Simulation summary

Calculations on Ge(SeO4)2 (space group P-3) with r²SCAN+D4 yield a shear modulus of 34 GPa and an elastic modulus (E) of 80 GPa. Calculations on AuBi2 (space group P-3m1) with r²SCAN+rVV10 yield an unscreened plasma frequency along a of 7.84 eV, a b-axis plasma frequency of 7.84 eV, an ω_p,c of 6.66 eV and an ω_p (maximum over directions) of 7.84 eV.